Computed values

formula	case	method	remark	thermochemical onset at 0 K [eV]
electron-impact cracking of CClI2 gas to CI2⁺ + Cl + 2e⁻	-	B2GP-PLYP-D3(BJ)//ωB97X-D3(BJ)	not checked against measurements	11.12
gas-phase ion-pair formation e⁻ + (CH2SiCl2)2 → C2H4Cl3Si2⁺ (SMILES Cl[Si]1C[Si](Cl)(Cl)C1) (rearranged) + Cl⁻ + e⁻	parent molecule: 1,1,3,3-tetrachloro-1,3-disilacyclobutane	CCSD(T)//ωB97X-D3(BJ)	not checked against measurements	8.43
the gas-phase ion-pair formation e⁻ + SiH3SiH → Si(SiH3)⁺ + H⁻ + e⁻	-	ωB97M-V//ωB97X-D3(BJ)	not checked against measurements	9.96
gas-phase dissociative ionization e⁻ + CoCp(CO)(NH3) → CoCp(CO)⁺ + NH3 + 2 e⁻	-	PBE0-D3(BJ)//ωB97X-D3(BJ)	not checked against measurements; a ground state's spin is unsure	7.79
gas-phase dissociative electron attachment e⁻ + Ge(OH)(dmamp) → Ge(OH)⁻ + dmamp	dmamp: 1-dimethylamino-2-methyl-2-propoxo	ωB97M-V//ωB97X-D3(BJ)	not checked against measurements	3.96
dissociative electron attachment to gas-phase PtO yielding O⁻ and Pt	-	CCSD(T)//ωB97X-D3(BJ)	not checked against measurements; some of this molecule's thresholds have a large triples correction; includes a large, rough spin-orbit shift; a ground state's spin is unsure	2.64
the gas-phase dissociative ionization e⁻ + MoCl4Br → MoCl3Br + Cl⁺ + 2 e⁻	-	ωB97M-V//ωB97X-D3(BJ)	not checked against measurements	14.67
electron-impact cracking of CF3OCH3 gas to CF3OCH2⁺ + H + 2e⁻	parent molecule: methyl trifluoromethyl ether	CCSD(T)//ωB97X-D3(BJ)	-	12.37
dissociative electron ionisation of an isolated AsF2Cl molecule giving neutral AsFCl, F⁺ and 2 outgoing electrons	-	CCSD(T)//ωB97X-D3(BJ)	not checked against measurements	22.12
gas-phase ion-pair formation e⁻ + AlCl2(NMe3) → AlCl(NMe3)⁺ + Cl⁻ + e⁻	-	r²SCAN-D4//ωB97X-D3(BJ)	not checked against measurements	7.12
gas-phase dissociative electron attachment e⁻ + Mo(iPr)Cl5 → MoCl5 + iPr⁻	-	ωB97M-V//ωB97X-D3(BJ)	not checked against measurements	0.74
the gas-phase dissociative ionization e⁻ + ZrCp2Cl → ZrCp2 + Cl⁺ + 2 e⁻	-	B2GP-PLYP-D3(BJ)//ωB97X-D3(BJ)	not checked against measurements	18.21
gas-phase dissociative ionization e⁻ + ZrCl2(OtBu) → ZrCl2⁺ + OtBu + 2 e⁻	-	ωB97M-V//ωB97X-D3(BJ)	not checked against measurements	12.60
gas-phase dissociative ionization e⁻ + HfF4(NCMe) → HfF4⁺ + MeCN + 2 e⁻	NCMe: acetonitrile	ωB97M-V//ωB97X-D3(BJ)	not checked against measurements	14.85
C2F⁻ + H dissociation channel of electron attachment to an isolated C2HF molecule	parent molecule: fluoroacetylene	ωB97M-V//ωB97X-D3(BJ)	not checked against measurements	2.52
gas-phase dissociative electron attachment e⁻ + SnCl2(NHMe2) → SnCl(NHMe2) + Cl⁻	-	PBE0-D3(BJ)//ωB97X-D3(BJ)	not checked against measurements	0.62
TiHCl⁻ + Cl dissociation channel of electron attachment to an isolated TiHCl2 molecule	-	CCSD(T)//ωB97X-D3(BJ)	not checked against measurements; a ground state's spin is unsure	3.91
the gas-phase dissociative ionization e⁻ + BH(NMe2)2 → B(NMe2)2 + H⁺ + 2 e⁻	-	B2GP-PLYP-D3(BJ)//ωB97X-D3(BJ)	not checked against measurements	18.01
dipolar dissociation (DD) channel e⁻ + TiOBr → O⁻ + [TiBr]⁺ + e⁻ (gas phase)	-	PBE0-D3(BJ)//ωB97X-D3(BJ)	not checked against measurements	12.43
the gas-phase ion-pair formation e⁻ + CH2SiMe3 → SiMe3⁺ + CH2⁻ + e⁻	parent molecule: trimethylsilylmethyl radical	r²SCAN-D4//ωB97X-D3(BJ)	not checked against measurements	9.91
the gas-phase dissociative electron attachment e⁻ + InO(OH) → In(OH)⁻ + O	-	CCSD(T)//ωB97X-D3(BJ)	not checked against measurements	2.32
gas-phase dissociative ionization e⁻ + GaMe2(dmp) → GaMe(dmp)⁺ + CH3 + 2 e⁻	dmp: 3-dimethylaminopropyl	PBE0-D3(BJ)//ωB97X-D3(BJ)	not checked against measurements	7.90
the gas-phase dissociative electron attachment e⁻ + Ti(NCO)(OMe)3 → Ti(NCO)(OMe)2⁻ + OCH3	-	r²SCAN-D4//ωB97X-D3(BJ)	not checked against measurements; a ground state's spin is unsure	3.57
dissociative (e,2e) ionization of gas-phase Mg(OH)2 to OH⁺ and neutral Mg(OH)	-	PBE0-D3(BJ)//ωB97X-D3(BJ)	not checked against measurements	17.37